Calculated properties

Crystal  Space group  System  Method  Remark  Result
InAl3P2As2  R3m  +2% biaxial strain in the (0001) plane  PBEsol+D3(BJ)  -  energy difference ΔE with respect to the unstrained lattice 8.823 meV/atom; direction-averaged in-plane stress σip (positive for tension) 3.119 GPa
Sc2GaN3  P-3m1, #164  under biaxial strain of +1% in the (0001) plane, other dimensions fixed  DFT-r2SCAN  -  energy difference ΔE with respect to the unstrained lattice 3.489 meV/atom; direction-averaged in-plane stress σip (positive for tension) 5.385 GPa
Ga2BP3  Cmc21  -1.5% uniaxial strain along [010]  MS0  -  energy difference ΔE with respect to the unstrained lattice 2.358 meV/atom; axial stress under uniaxial loading (tensile positive) -3.130 GPa
PbSe2 (lead diselenide)  I4/mcm, #140  ε_[100] = -1.5%, uniaxial  DFT-PBEsol  -  energy difference ΔE with respect to the unstrained lattice 0.655 meV/atom; axial stress under uniaxial loading (tensile positive) -0.525 GPa
VFeSb  P63/mmc  +3% uniaxial strain along [1-100], other dimensions held  SevenNet-0 (machine-learned potential)  doubtful: the cells may differ in a second way, such as a distortion that only some of them made, so their differences needn't come from the stated change  energy difference ΔE with respect to the unstrained lattice -5.575 meV/atom; axial stress under uniaxial loading (tensile positive) -1.332 GPa
LiHgBr3  C2/m  +1% biaxial strain in the (001) plane, other dimensions held  r2SCAN+D3(BJ)  -  energy difference ΔE with respect to the unstrained lattice 0.588 meV/atom; direction-averaged in-plane stress σip (positive for tension) 0.321 GPa
FePtNi10  C2/m  -2.4% uniaxial strain along [010]  EAM (force field)  -  energy difference ΔE with respect to the unstrained lattice 2.071 meV/atom; axial stress under uniaxial loading (tensile positive) -2.366 GPa
ordered InP0.75Sb0.25  Amm2, #38  +1.5% equibiaxial strain in (100)  SOGGA  -  energy difference ΔE with respect to the unstrained lattice 4.359 meV/atom; direction-averaged in-plane stress σip (positive for tension) 1.700 GPa